DFT results

compound; symmetry; theory; magnetic moment per atom [μ_B/atom]
Re2PtN; P-6m2; DFT-r2SCAN; 0.00